Simulation summary

IrMo (P4/mmm), (1 1 0) facet, 3.9 Å thick film; SCAN+rVV10; surface energy: 3.6 J/m²
ZnHg$_{4}$CdS$_{6}$ (Cm); PET-OMat-S (machine-learned potential); volume: 26 Å³ per atom
Ru$_{3}$V$_{2}$Zr (P4/mmm), (1 1 0) facet, 6.3 Å thick film; r²SCAN; work function: 4.5 eV
CaI$_{2}$ (R-3m), point defect V$_{Ca}^{0}$, iodine-rich, 36 atoms/cell; r2SCAN+D3(BJ); defect formation energy: 1.3 eV